{"formula": "monoclinic RbCsGe2Cl6", "sg": "Pm", "xc": "DFT (r2SCAN)", "energy of mixing ΔE_mix (reference states: RbGeCl3 and CsGeCl3, both in space group P21/m) [meV atom⁻¹]": 2.138}